Calculated properties

When the recoil ejection of Zn from the surface of bare amorphous InGaZnO₄ (Zn bonded to 3 O atoms of the slab and 1.55 Å lower than the highest atom, initial velocity along the outward normal, 1.16 nm² supercell, T = 0 K) is calculated with r2SCAN molecular dynamics (remark: not checked against measurements; a learned potential made the glass), the estimated outward translational energy of the desorbed Zn atom after a recoil of 11.84 eV is 1.18 eV and the estimated outward translational energy of the desorbed Zn atom after a recoil of 12.58 eV is 2.42 eV.